Crystal; Symmetry; Functional; Result
Ga2AlSe2S2; Pnnm, orthorhombic; r²SCAN+rVV10; "volumetric mass density 3.94 g/cm3; energy above the convex hull of competing phases 57 meV/atom; cohesive energy E_c 3.89 eV per atom"
BaPb2S3; Immm, orthorhombic; r²SCAN+rVV10; "volumetric mass density 6.33 g/cm3; energy above the convex hull of competing phases 10 meV/atom; cohesive energy E_c 4.20 eV per atom"
Zn2Sn3Ta2O13; P-1, triclinic; r2SCAN; "volumetric mass density 7.48 g/cm3; energy above the convex hull of competing phases 34 meV/atom; cohesive energy E_c 5.51 eV per atom"
La3Mg2Si3; P63/mcm, hexagonal; r²SCAN+rVV10; "volumetric mass density 4.38 g/cm3; energy above the convex hull of competing phases 167 meV/atom; cohesive energy E_c 4.36 eV per atom; total DOS at the Fermi energy 0.38 per eV per atom"
NiHfF7; P212121, orthorhombic; r²SCAN+rVV10; "volumetric mass density 5.73 g/cm3; energy above the convex hull of competing phases 62 meV/atom; cohesive energy E_c 5.09 eV per atom"
TlHf2N3; P-3m1; r2SCAN; "volumetric mass density 11.61 g/cm3; energy above the convex hull of competing phases 111 meV/atom; cohesive energy E_c 6.21 eV per atom"
Ti2AlSi3; Amm2, orthorhombic; r2SCAN; "volumetric mass density 3.94 g/cm3; energy above the convex hull of competing phases 7 meV/atom; cohesive energy E_c 5.04 eV per atom; total DOS at the Fermi energy 0.33 per eV per atom"
MnRuAl2; Fm-3m, cubic; OFR2; "volumetric mass density 6.48 g/cm3; total DOS at the Fermi energy 0.86 per eV per atom"
MnTiO4; P21212, orthorhombic; r²SCAN+U; "volumetric mass density 4.76 g/cm3; energy above the convex hull of competing phases 39 meV/atom"
Rb2Ir3O8; C2/m, monoclinic; r2SCAN; "volumetric mass density 6.95 g/cm3; energy above the convex hull of competing phases 5 meV/atom; cohesive energy E_c 4.62 eV per atom"
Lu2RuAl3; P63/mmc, hexagonal; r2SCAN; "volumetric mass density 8.08 g/cm3; energy above the convex hull of competing phases -60 meV/atom; cohesive energy E_c 4.97 eV per atom; total DOS at the Fermi energy 0.51 per eV per atom"
WMoO6; Pnma, orthorhombic; r²SCAN+U; "volumetric mass density 5.53 g/cm3; energy above the convex hull of competing phases 33 meV/atom"